DFT results

| compound | space group | method | remark | bulk-to-shear modulus ratio | speed of longitudinal sound waves [km/s] | v_t [km/s] | average sound velocity [km/s] | θ_D [K] | minimum phonon thermal conductivity [W/m-K] | measured |
|---|---|---|---|---|---|---|---|---|---|---|
| La2WO6 | C2/c | r²SCAN | - | 2.17 | 4.97 | 2.65 | 2.97 | 360 | 0.95 | - |
| ZrInCuTe2S | Cmcm | r²SCAN | - | 1.53 | 3.35 | 1.98 | 2.19 | 223 | 0.48 | - |
| Rh4Ni2Hf2B | I4/mmm | r²SCAN | metallic, and in good metals electrons carry most of the heat | 2.44 | 5.39 | 2.77 | 3.10 | 388 | 1.1 | - |
| Al7Ag2Sr3 | R-3m | r²SCAN | metallic, and in good metals electrons carry most of the heat | 1.48 | 5.26 | 3.13 | 3.47 | 369 | 0.82 | - |
| Ca2O2F2 | C2/m | r²SCAN | - | 2.11 | 6.96 | 3.75 | 4.19 | 530 | 1.5 | - |
| Cu3PSe4 | Pmn21 | r²SCAN | - | 2.28 | 4.56 | 2.40 | 2.68 | 292 | 0.70 | - |
| hexagonal potassium hexafluoromanganate(IV) | - | r2SCAN+U | - | 1.90 | 3.95 | 2.20 | 2.44 | 300 | 0.79 | - |
| Nb6O | C2/m | r²SCAN | metallic, and in good metals electrons carry most of the heat | 3.06 | 5.86 | 2.80 | 3.15 | 368 | 0.99 | - |
| V3SrO7 | Pmmn | r2SCAN+U | - | 2.31 | 4.62 | 2.42 | 2.71 | 338 | 0.92 | - |
| YPSe | Pnma | r²SCAN | - | 1.58 | 5.22 | 3.06 | 3.39 | 362 | 0.81 | - |
| CoZnMg14O16 | Pmmm | r2SCAN+U | - | 1.34 | 9.21 | 5.63 | 6.21 | 878 | 2.6 | - |
| CuCo4Ti5 | P4/mmm | r²SCAN | metallic, and in good metals electrons carry most of the heat | 1.96 | 6.28 | 3.46 | 3.86 | 482 | 1.3 | - |
| CsLuZnS3 | Cmcm | r2SCAN+rVV10 | - | 1.48 | 3.68 | 2.20 | 2.43 | 245 | 0.51 | - |
| AgAlP2O7 | P21/c | r²SCAN | - | 1.95 | 6.71 | 3.70 | 4.13 | 550 | 1.6 | - |
| C20H12Ag2O4 | C2/c | r2SCAN+rVV10 | - | 1.84 | 3.74 | 2.10 | 2.34 | 320 | 0.94 | - |
| CuPd5 | Cmmm | r²SCAN | metallic, and in good metals electrons carry most of the heat | 3.32 | 4.65 | 2.16 | 2.43 | 297 | 0.84 | - |
| Fe2Pd3 | I4/mmm | r²SCAN | metallic, and in good metals electrons carry most of the heat | 2.70 | 5.10 | 2.54 | 2.85 | 352 | 0.98 | - |
| CuAg2In4 | C2/m | r²SCAN | metallic, and in good metals electrons carry most of the heat | 3.50 | 3.34 | 1.52 | 1.71 | 185 | 0.47 | - |
| Y6ZnTe3Se2 | C2/m | r2SCAN+rVV10 | metallic, and in good metals electrons carry most of the heat | 1.67 | 4.53 | 2.62 | 2.90 | 289 | 0.61 | - |
| Sr2Ga3Sn | Fmmm | r²SCAN | metallic, and in good metals electrons carry most of the heat | 1.24 | 4.34 | 2.70 | 2.98 | 295 | 0.60 | - |
| Ga4NiSm | Cmcm | r²SCAN | metallic, and in good metals electrons carry most of the heat | 1.79 | 4.59 | 2.60 | 2.89 | 333 | 0.82 | - |
| AlNb4Te4Se4 | F-43m | r2SCAN+rVV10 | - | 2.61 | 3.86 | 1.94 | 2.18 | 220 | 0.50 | - |
| ZnFe4Ti3 | P4/mmm | r²SCAN | metallic, and in good metals electrons carry most of the heat | 2.14 | 5.40 | 2.90 | 3.23 | 405 | 1.1 | - |
| CaMnIrSi2 | I-4m2 | r²SCAN | metallic, and in good metals electrons carry most of the heat | 1.53 | 5.80 | 3.43 | 3.80 | 444 | 1.1 | - |
| CuThAsO | P4/nmm | r²SCAN | metallic, and in good metals electrons carry most of the heat | 1.94 | 4.83 | 2.67 | 2.98 | 348 | 0.87 | - |
| Zn2NiMgSr | Imm2 | r²SCAN | metallic, and in good metals electrons carry most of the heat | 2.53 | 3.99 | 2.03 | 2.28 | 249 | 0.60 | - |
| Ca2Nb2O7 | Cmc21 | r²SCAN | - | 2.15 | 6.53 | 3.50 | 3.91 | 495 | 1.4 | - |
| YBi2InO6 | P21/c | r²SCAN | - | 2.28 | 5.08 | 2.67 | 2.99 | 366 | 0.98 | - |
| Ba3LaScS6 | R-3c | r2SCAN+rVV10 | - | 1.65 | 4.73 | 2.74 | 3.04 | 301 | 0.63 | - |
| CaRhIn5 | P4/mmm | r²SCAN | metallic, and in good metals electrons carry most of the heat | 1.84 | 3.90 | 2.19 | 2.44 | 254 | 0.57 | - |
| CaMg2WO6 | R3 | r²SCAN | - | 1.98 | 6.50 | 3.57 | 3.98 | 525 | 1.5 | - |
| Bi2Se3 | P21/m | r2SCAN+rVV10 | - | 2.30 | 2.65 | 1.39 | 1.56 | 148 | 0.31 | Bi2Se3 (R-3m): Debye temperature 182 K |